* α-cristobalite SiO2(101) with 4.9 Q³ silanols/nm², O atom (in CH3AlClO3; bonded to H and O; accepting an H bond from O, donating an H bond to O) of the adsorbed product of the step O-AlMeCl* + O3 → O-AlCl(CH2-OOOH)* (earlier: AlMe2Cl monomer binds at O-H and loses Me as CH4), surface coverage 0.61 nm⁻²: r2SCAN ΔSCF on r2SCAN+rVV10 geometries (remark: not checked against measurements; the product may have lower forms) initial-state contribution to the O 1s core-level shift relative to O bonded to O in gas-phase O3 -0.44 eV